First-principles data

InAl2N3 (space group Imm2, No. 44)
functional: HSEsol
calculated smallest direct gap: 2.955 eV

Ga2Al2AsSb3 (space group R3m, No. 160), at the lattice parameters of Ga2Al2PSb3
functional: HSE06
calculated smallest direct gap: 0.212 eV

In2Al3As2Sb3 (space group R3m, No. 160), biaxial ε_∥ = -3%, (0001) plane
functional: GW (G0W0 from r²SCAN)
calculated smallest direct gap: 1.240 eV

AuAs3O8 (space group C2/m)
functional: HSE06
calculated smallest direct gap: 2.275 eV

Mg2Cd2HgTe5 (space group Imm2, No. 44), biaxial ε_∥ = -1.6%, (100) plane
functional: HSE06
calculated smallest direct gap: 1.770 eV

Ga2Al5P7 (space group R3m), on the lattice of Ga2Al5As7
functional: DD-RSH-CAM+SOC
calculated smallest direct gap: 2.466 eV

CsRbCa2As2 (space group P4mm, No. 99)
functional: PBE0
calculated smallest direct gap: 2.906 eV

AgPbTeF (space group P4/nmm, No. 129)
functional: PBEsol
calculated smallest direct gap: 1.411 eV

Ca2SSe (space group R-3m), -1.5% uniaxial strain along [0001]
functional: PBEsol
calculated smallest direct gap: 2.807 eV

ScInGa2N4 (space group P2/m, No. 10), uniaxial strain ∥ [001]: +1%
functional: MN15-L
calculated smallest direct gap: 1.585 eV

Bi2O2Se (space group I4/mmm, No. 139), [001], [110] shear strain component = +4.5%
functional: PBEsol
calculated smallest direct gap: 1.429 eV

BeMg3SeTe3 (space group P3m1)
functional: r2SCAN
calculated smallest direct gap: 2.454 eV